First-principles data

compound & case & method & remark & activation barrier from the adsorbed reactant [eV] \\
\hline
reaction Ru(hfac)2* → Ru(CF3C(O)CC(CF3)O)(hfac)* + H* on Ru(0001) & hfac: hexafluoroacetylacetonate & optB88-vdW//rev-vdW-DF2 & the same calculation in rev-vdW-DF2 missed its lab check & 1.39 \\
SiHCl* → SiCl* + H* on Mo(321) & - & r2SCAN+rVV10//rev-vdW-DF2 & the same calculation in rev-vdW-DF2 missed its lab check & 0.04 \\